{"formula": "TlNa3K2Cl6", "sg": "C2/m, no. 12", "xc": "r²SCAN+rVV10 shifted to the HSE06 gap", "threshold energy for direct absorption of 1 per micrometer [eV]": 5.02, "calculated absorption edge offset above E_g [eV]": 0.40, "threshold energy for direct absorption of 10 per micrometer [eV]": 5.20, "α at 589 nm (direct transitions only) [per μm]": 0.00, "theoretical maximum power conversion efficiency of a 0.5 μm thick solar cell from direct absorption [%]": 0.0}